formula	case	theory	remark	decades of uptake selectivity, oxidised Mo over SiO2, at 150 °C
native molybdenum oxide, modeled as amorphous MoO3 with 4.1 OH groups per nm², compared with amorphous SiO2 with 4.1 OH groups per nm²	initial uptake of tricarbonyl(trimethylenemethane)ruthenium after the inhibitor 3-hexyne (100 Pa; a layer with a one-molecule gap in each cell wherever it stays), precursor supplied at 10 Pa	transition-state theory on optB88-vdW//r²SCAN+rVV10 (no better than guessing on published processes)	r2SCAN+rVV10 missed its lab check on sticking probabilities; first steps on ideal surfaces, not a film's selectivity; one patch of a glass that a learned potential made; the reference surface relaxed to a lower form; the slab has a lower form; this approach missed its lab check on selectivity; uptake on oxidised Mo is rough	-8.8